DFT results

Crystal; Symmetry; Theory; Result; expt.
FeSi-type OsSi; -; r2SCAN meta-GGA; "density 13.46 g/cm³; energy above competing phases -2 meV/atom; cohesive energy 6.77 eV/atom"; density = 13.704 g/cm³ (X-ray)
Mg2ZnP2; P3m1; LAK; energy of formation -0.61 eV/atom; -
Mg2Rh; I4/mmm, no. 139; optB86b-vdW; net moment 0.00 μB/atom; -
Ba2CdS3; Pnma, no. 62; a fit to the RPA's screening (on r²SCAN's bands); inverse range of the screening 1.25 Å⁻¹; -